crystal	symmetry	system	method	remark	result	expt.
monoclinic SrScCoRuAg	P2₁/m	-	r²SCAN	-	volume 22 Å³ per atom	-
Fe3VS4	Cc	-	HSE06	-	calculated least direct gap 1.81 eV	-
Cu3HfO5	P-1	-	r²SCAN	-	density 7.68 g/cm³; energy above competing phases 44 meV/atom; cohesive energy 5.32 eV/atom	-
orthorhombic aluminum tungsten molybdenum oxide (AlW₃Mo₂O₁₂)	Cmmm	-	r2SCAN+U	-	magnetic moment 0.0 μB per atom	-
ZrMoN	P4/nmm	-	r²SCAN	-	volume 13 Å³ per atom	-
orthorhombic silver indium aluminum oxide (Ag₂InAlO₄)	Pbcm	-	r²SCAN	-	magnetic moment 0.0 μB per atom	-
hexagonal Sc-Hg-Al compound ScHgAl	P6₃/mmc	-	r²SCAN	-	density 7.69 g/cm³; cohesive energy 3.12 eV/atom; states at Fermi level 0.48 per eV per atom	-
rhombohedral magnesium titanium vanadium oxide (MgTi₃V₉O₁₆)	R3̄m	-	r2SCAN+U	-	magnetisation with spins free to turn 0.00 T; net moment per magnetic atom with spins free to turn 0.00 μB	-
tetragonal strontium tin niobium nitride (SrSnNbN₃)	I4mm	-	r²SCAN	-	density 4.80 g/cm³; energy above competing phases 139 meV/atom; cohesive energy 5.06 eV/atom	-
rhombohedral potassium aluminum antimonide (K₄Al₁₄Sb₉)	R3	-	r²SCAN	-	volume 29 Å³ per atom	-
tetragonal Mg-Mn-Ni compound MgMn₃Ni₄	P4/mmm	-	r²SCAN	-	volume 13 Å³ per atom	-
PdScAlTe5	C2/m	-	r2SCAN+rVV10	-	volume 29 Å³ per atom	-
monoclinic tin silicide (SnSi₃)	P2₁/c	-	r²SCAN	-	calculated band gap 0.0 eV	-
monoclinic potassium cobalt oxide (K₉Co₇O₁₆)	C2	-	r2SCAN+U	-	largest atomic moment 2.89 μB; magnetisation 0.14 T; lead of parallel spins over the best other order -207 meV per magnetic atom	-
LiBe2AlO4	R3m	-	AFQMC on cohesion (against r2SCAN)	-	correction by AFQMC to the cohesive energy -0.04 eV per atom	-
orthorhombic indium tin telluride (In₂SnTe)	Pmma	(0 0 1)-oriented surface	r²SCAN	-	work function 3.7 eV	-
CdAlSbSe	Cc	-	r2SCAN+rVV10	-	formation energy -0.5 eV per atom	-
orthorhombic cobalt palladium germanide (CoPdGe)	Cmcm	treated as non-magnetic	r²SCAN	-	formation energy -0.1 eV per atom	-
monoclinic Ba₄As₂Te	Cc	-	r2SCAN+rVV10	-	formation energy -1.6 eV per atom	-
La12Fe6Sn	Im-3	element: Fe	r2SCAN, calibrated	-	isomer shift of ⁵⁷Fe -0.40 mm/s	-
tetragonal bismuth iron telluride (Bi₂FeTe₅)	I4/mmm	-	r2SCAN+rVV10	-	calculated band gap 0.0 eV	-
hexagonal nickel titanium telluride (Ni₃TiTe₅)	P6₃/mmc	-	r2SCAN+rVV10	-	volume 23 Å³ per atom	-
rhombohedral Hg₃As₄O₁₂Cl₂	R3̄	-	r2SCAN+rVV10	-	volume 16 Å³ per atom	-
Fe2Co3Sn	P-3m1	-	r2SCAN, under hydrostatic pressure	-	bulk modulus under hydrostatic pressure 183 GPa	-
tetragonal Ni-Pt compound NiPt(1 1 1) surface	I4₁/amd	-	r²SCAN	-	surface energy 1.9 J/m²	-
monoclinic Cu₂ZnGeS₄(1 1 0) surface	Pc	-	r²SCAN	may be polar	surface energy 0.4 J/m²	-
tetragonal Mn-Ni-Rh-Al compound MnNiRhAl₂	I4mm	-	r²SCAN	-	volume 13 Å³ per atom	-
cubic nickel antimonide (NiSb₂)	Pa3̄	treated as non-magnetic	r2SCAN+rVV10	-	formation energy -0.2 eV per atom	NiSb2 (ε, Pnnm): formation enthalpy -74.1 kJ/mol, or -0.256 eV/atom
rhombohedral calcium carbide (CaC₂)	R3̄m	-	r²SCAN	-	density 2.53 g/cm³; energy above competing phases 403 meV/atom; cohesive energy 5.60 eV/atom; states at Fermi level 0.23 per eV per atom	CaC2 (tetragonal, I4/mmm): density 2.21 g/cm³
Sm2NiGeRu2O12	P312	-	r2SCAN+rVV10	4f moments left out	largest atomic moment 1.55 μB; magnetisation 0.00 T; lead of parallel spins over the best other order -16.1 meV per magnetic atom	-
orthorhombic hafnium tantalum nitride (HfTaN₃)	Ibca	-	r²SCAN	-	magnetic moment 0.0 μB per atom	-
ZnAl3O5	P-1	-	r²SCAN	-	formation energy -2.9 eV per atom	-